LuMgCrS4 (space group No. 74) was studied in r²SCAN, where its MFP below which phonons contribute 50% of κ_lat at 300 K (r²SCAN, BTE) equals 153.7 nm and its relative weight of four-phonon processes in the scattering of heat-conducting phonons at 300 K (r2SCAN Boltzmann transport) equals 7.2 %.